Computed values

According to ωB97M-V//ωB97X-D3(BJ), gaseous C5H4N (SMILES [c]1ccncc1) (remark: not checked against measurements) has an adiabatic ionization energy of 8.40 eV.

At the LAK on r2SCAN geometries level, an In atom (bonded to 6 O; 2.72 Å from the defect) at interstitial H (charge +1; as a hydroxyl; nearest metals In at 2.5 Å, In at 2.7 Å, In at 2.7 Å, Ga at 2.8 Å and Ga at 2.9 Å) in amorphous oxide of In and Ga in the atomic ratio 3:1 (remark: such values missed their lab check, which had only other elements; a learned potential made the glass; includes a lasting rearrangement of the glass) shows a ¹¹⁵In NMR quadrupolar coupling parameter C_Q of 132 MHz.